DFT results

| crystal | case | method | remark | relative energy with respect to the wurtzite film [meV per formula unit] |
|---|---|---|---|---|
| layered hexagonal phase of AlN containing zinc at 16.7% and titanium at 16.7% of the cation sites, constrained to stay flat | lattice-matched in plane to wurtzite (0001), biaxially strained by +2%, one SQS supercell (Al32Zn8Ti8N48) | DFT (LDA) | not checked against measurements | 166.2 |